Simulation summary

At the HISS level, non-defect O atom near the interface of a-In2O3 with an a-HfO2 overlayer (5.4 Å into the amorphous HfO2 from interface 1, total charge +1, reaction: O-H → H on another O, sought towards the channel's middle) (remark: one path at one site in one model; not checked against measurements) shows an Ea,fwd of 0.51 eV, a reverse barrier of 0.89 eV and a reaction energy, ΔE of -0.38 eV.
At the harmonic transition-state theory on optB88-vdW//rev-vdW-DF2 level, the reaction Al(CH3)Cl2* → AlCl2* + CH3* on Rh(111) (remark: the same calculation in rev-vdW-DF2 missed its lab check on barriers) shows a log10 of the forward rate constant in s⁻¹ at 200 °C of 10.8, a log10 of the forward rate constant in s⁻¹ at 300 °C of 10.9, a log10 of the forward rate constant in s⁻¹ at 400 °C of 11.0, a lg(k_rev/s⁻¹) at 300 °C, site-normalised, unit coverages of 10.8 and a log10 of the reaction probability per incident gas molecule at 300 °C of 0.0.